{"formula": "scandium(III) selenide", "sg": "Pnma", "measured": "Sc2Se3 (Fddd): band gap 2.13 eV", "xc": "HSE06", "calculated band gap Eg [eV]": 0.89}
{"formula": "K2InBiIBr5", "sg": "P1", "xc": "HSE06", "calculated band gap Eg [eV]": 2.39}
{"formula": "barium cobalt silver carbide (Ba2CoAgC)", "sg": "P4/mmm", "case": "pressure: 1.5 GPa", "xc": "r2SCAN", "V/N [Å³ per atom]": 24.3}
{"formula": "indium copper gallium oxide (In2CuGa3O6)", "sg": "C2/m", "xc": "PBEsol", "remark": "without LO-TO splitting", "highest Γ-point phonon frequency [cm⁻¹]": 622}